## H/Ru(0001) (θ = 1 ML, fcc hollows), MoO2Cl2 adsorbed, 1.01 nm² cell
r2SCAN+rVV10 results
minimum O(molecule)–Ru(surface) distance: 3.35 Å
net Bader charge on the adsorbed molecule: -0.05 e